Computed values

Compound; Functional; Remark; Enthalpy of reaction at 298 K [kJ mol⁻¹]
gas-phase reaction SiO → O + Si; CCSD(T)//PBE0-D3(BJ); not checked against measurements; 781.4
gas-phase reaction TaBr5 → TaBr4 + Br; r2SCAN+rVV10//PBE0-D3(BJ); not checked against measurements; 289.2